Computed values

Ti2Co2CuAl5 (P4/mbm)
functional: r2SCAN meta-GGA
resistivity times mean free path along worst axis: 31.2 ×10⁻¹⁶ Ω m²

Sc4RhInGa2 (R-3m, #166)
functional: r2SCAN meta-GGA
resistivity times mean free path along worst axis: 18.8 ×10⁻¹⁶ Ω m²

Ni6Au2NS (R-3m)
functional: r2SCAN meta-GGA
resistivity times mean free path along worst axis: 21.7 ×10⁻¹⁶ Ω m²

Sr3MgIn2 (P4/mmm, #123)
functional: r2SCAN meta-GGA
resistivity times mean free path along worst axis: 18.1 ×10⁻¹⁶ Ω m²